Computed values

* amorphous InGaZnO4 cooled from the melt at 3 K/ps, O atom (bonded to 2 In and 1 Zn; 2.95 Å from the defect) at an O vacancy holding two H (charge 0; as two H on metals; the missing O was bonded to 1 In, 1 Ga and 2 Zn; nearest metals Ga at 1.9 Å, Zn at 2.2 Å, In at 2.4 Å, Zn at 2.5 Å and Ga at 3.5 Å): r2SCAN (remark: not checked against measurements; a learned potential made the glass; with the core hole its sign may differ) O 1s binding energy shift in the initial-state approximation, relative to the O mean in the pristine film -0.35 eV, change in the atom's initial-state O 1s binding energy on introducing the defect 0.09 eV